Q: What does r²SCAN+SOC give for HfTi5C4 in P3m1 (at 16 GPa)?
A: The near-Fermi-level density of states (DOS, window half-width ≈ 0.2 eV) is 0.288 states/eV per atom.

Q: What does DFT-r2SCAN give for ZrCo₅ in F4̄3m (-1.2% uniaxial strain along [111])?
A: The average volume per atom is 12.6 Å3/atom.

Q: What does r²SCAN+rVV10 give for KLiZn₃O₄ in Cm?
A: The calculated smallest valence-to-conduction band gap at the same k-point is 2.076 eV.

Task: estimate the WC result for Ti5Ru6 in Immm (+2% biaxial strain in the (100) plane).
Answer: near-Fermi-level density of states (DOS, window half-width ≈ 0.4 eV) 0.732 states/eV per atom

Task: estimate the DFT (LDA) result for CdHfN₂ in I4₁/amd (remark: doubtful: it includes the strain energy of another functional's geometry).
Answer: formation enthalpy -0.98 eV per atom

Q: What does DFT-r2SCAN give for Ca2BiNbO6 in C2/m?
A: The average Ca-site bond length (5 nearest neighbors) is 2.389 Å.

Task: estimate the DFT-r2SCAN result for LaYbSe2S in Cmc21 (+0.75% uniaxial strain along [010]).
Answer: average volume per atom 25.9 Å3/atom

Q: What does DFT-r2SCAN give for Sc₄In₂GaN₇ in I4mm (+2.4% uniaxial strain along [001])?
A: The average volume per atom is 11.7 Å3/atom.

Q: What does WC give for Nb₄MoGa in P4/mcc?
A: The near-Fermi-level density of states (DOS, window half-width ≈ 0.4 eV) is 1.107 states/eV per atom.

Q: What does MACE-MPA-0 (machine-learned potential) give for LuCo in Cmcm (remark: without LO-TO splitting)?
A: The highest Γ-point phonon frequency is 235 1/cm.

Q: What does DFT-r2SCAN give for YPd₆Sb in P4/mmm?
A: The lattice parameter a is 5.710 Å, the c-axis lattice parameter is 4.097 Å, the crystallographic density Dx is 10.55 g/cc, the average nearest-neighbor distance ⟨dNN⟩ is 2.840 Å, the minimum first-shell distance around Y is 2.855 Å and the maximum first-shell Y–neighbour separation r_max is 2.892 Å.

Q: What does MACE-MPA-0 (machine-learned potential) give for Hg₃ZnSe₃Te in Pm?
A: The average volume per atom is 30.5 Å3/atom.